DFT results

Cs2Ag2HfSe2S2 (space group C2) | rev-vdW-DF2 | mixing enthalpy with respect to C222 Cs2Ag2HfSe4 and C222 Cs2Ag2HfS4: 1.545 meV/atom